- zircon-type VGdO4, Ba_Gd, substituted fraction x = 1/6: r2SCAN meta-GGA energy of substitution 5.46 eV
- Ti5V7 [P-3m1], (10-10) surface, 8.6 Å film: HSE06 hybrid DFT calculated bandgap energy 0.00 eV
- Ca2LaZn2Ga2 [R-3m]: DFT (PBEsol) lowest optical-branch frequency at the BZ center (negative for an imaginary mode) 67.78 cm⁻¹
- intermetallic TaPdZn2 [P4/mmm, tetragonal]: r²SCAN+SOC calculated bandgap energy 0.00 eV
- silver fluoride (Ag3F8) [P2_1/c, monoclinic]: DFT-LDA DOS near E_F (about ±0.4 eV) 0.369 states/eV per atom
- platinum boride (Pt5B2) [C2/c, monoclinic], (001)-oriented surface, slab thickness = 11.4 Å: r²SCAN+SOC vacuum work function 5.52 eV
- (110)-oriented intermetallic Ti2RuRh surface [Fm-3m, cubic], slab thickness = 6.5 Å: vdW-DF3-opt1 (remark: doubtful) DOS near E_F (about ±0.2 eV) 0.744 states/eV per atom
- (100)-oriented Zr2Hf2CN surface [Cmmm, orthorhombic], slab thickness = 7.5 Å: r2SCAN meta-GGA DOS near E_F (about ±0.2 eV) 0.742 states/eV per atom
- (001)-oriented Ga3P2As surface [C2/m, monoclinic], slab thickness = 10.0 Å: HSE06 hybrid DFT calculated bandgap energy 0.00 eV
- La4Ga2Al [R-3m], (10-11) surface, 4.4 Å film: r²SCAN+D3(BJ) E_surf 0.98 J/m²
- Sr4AuZn3 [Pmm2]: DFT (PBEsol) DOS near E_F (about ±0.4 eV) 0.787 states/eV per atom
- thallium indium chloride (TlInCl6) [C2, monoclinic]: DFT-LDA (remark: doubtful: it includes the strain energy of another functional's geometry) heat of formation -1.08 eV atom⁻¹
- intermetallic LaYNiCu [Amm2, orthorhombic]: HSE06 hybrid DFT calculated bandgap energy 0.00 eV
- hafnium titanium sulfide (Hf4TiS10) [P-3m1, trigonal], Nb_Ti, substituted fraction x = 1/4: TM (remark: doubtful) total spin moment m_s of the cell 1 μ_B, largest atomic spin magnetic moment 0.408 μ_B
- intermetallic Zr6RuIn2 [P-62m, hexagonal]: r²SCAN-L calculated bandgap energy 0.00 eV
- intermetallic NbNiAl2 [P4/mmm, tetragonal]: WC DOS near E_F (about ±0.2 eV) 0.454 states/eV per atom, mean Fermi speed 4.273 10⁵ m/s
- (11-20)-oriented ZrHfSbAs surface [P-3m1, trigonal], slab thickness = 3.9 Å: rev-vdW-DF2 DOS near E_F (about ±0.2 eV) 0.598 states/eV per atom
- yttrium manganese silicide (YMn2Si) [R3m, rhombohedral]: DFT (PBEsol) volume 16.2 Å³/atom
- Zr5Pb3Sb [P63/mcm], neutral Pb-on-Zr antisite (8-fold site), 36-atom cell, from the pure elements: HSE06 hybrid DFT (remark: doubtful: it includes the strain energy of another functional's geometry) ΔE_f 2.54 eV
- (110)-oriented intermetallic LaGa4Al surface [Cmcm, orthorhombic], slab thickness = 12.9 Å: SG4 vacuum work function 3.25 eV
- MnCoPt2Ni2 [P2/m], (001) surface, 19.0 Å film: r2SCAN meta-GGA DOS near E_F (about ±0.2 eV) 0.606 states/eV per atom, spin polarization near E_F -41.62 %, largest atomic spin magnetic moment 3.816 μ_B
- Ti5GeSi2 [Fmmm, orthorhombic], As_Si, substituted fraction x = 1/8: r2SCAN meta-GGA DOS near E_F (about ±0.4 eV) 0.956 states/eV per atom
- IrAl3 [P63/mmc], As substituting for Ir, 12.5% As: r2SCAN meta-GGA lattice parameter a 4.273 angstrom, lattice parameter c 7.927 angstrom, ⟨d_NN⟩ (dopant site, 11-fold coordination) 2.857 angstrom, change in average atomic volume 2.485 %
- Ag2MgSiTe2S2 [C2, monoclinic]: PET-MAD-S 1.6+D3(BJ) (machine-learned potential) incompressibility 51 GPa